Computed values

We ran GGA-PBE on the neutral point defect Nb_Ta in ordered Ta0.5Nb0.5N (Pmm2) (32-atom supercell, elemental reference states) and found that its formation energy is -0.04 eV. When a neutral Cu-on-Sb antisite in Mg6CuSb (Amm2) (32-atom cell, from the pure elements) is calculated with LDA, the formation energy is 1.04 eV. When the neutral point defect V_Ti in HfTi2N3 (P-3m1) (24-atom supercell, elemental reference states) is calculated with GGA-PBE (remark: doubtful: it includes the strain energy of another functional's geometry), the formation energy is 3.23 eV. When the neutral point defect Fe_Al (14-fold site) in YFe4Al8 (I4/mmm) (26-atom supercell, elemental reference states) is calculated with MACE-MPA-0 (machine-learned potential), the formation energy is 0.83 eV. We ran MACE-MPA-0+D3(BJ) (machine-learned potential) on the neutral point defect As_Ga in GaAl2P2As (P3m1) (24-atom supercell, elemental reference states) and found that its formation energy is 1.64 eV. We ran SevenNet-0 (machine-learned potential) on the neutral point defect H_i in HfTiS2Se2 (P-3m1) (24-atom supercell, elemental reference states) (remark: doubtful: it includes the strain energy of another functional's geometry) and found that its formation energy is 0.43 eV. When the neutral point defect In_Sc (site 2 of 2) in ordered Sc0.8In0.2N (R-3m) (30-atom supercell, elemental reference states) is calculated with rev-vdW-DF2 (remark: doubtful: it includes the strain energy of another functional's geometry), the formation energy is 4.84 eV. When the neutral point defect V_Cu in NiAs-type SnCu (P6_3/mmc) (supercell size: 32 atoms, chemical potential limit: Cu-rich) is calculated with r2SCAN+D3(BJ)-ATM, the formation energy is 0.55 eV. We ran GGA-PBEsol on the neutral point defect H_i in HfGeSi4N8 (I-4) (28-atom supercell, elemental reference states) and found that its formation energy is 1.12 eV. When a neutral S vacancy (site 2 of 3) in Mo2S3Se (P3m1) (24-atom cell, from the pure elements) is calculated with LDA (remark: doubtful: it includes the strain energy of another functional's geometry), the formation energy is 3.64 eV. We ran WC on a neutral Se interstitial in Sn2S3Se (Ima2) (24-atom cell, from the pure elements) (remark: doubtful: it includes the strain energy of another functional's geometry) and found that its formation energy is 0.92 eV. When the neutral point defect V_Te in WSeTe (P-3m1) (24-atom supercell, elemental reference states) is calculated with PET-MAD-S 1.6 (machine-learned potential) (remark: doubtful: it includes the strain energy of another functional's geometry), the formation energy is 2.33 eV.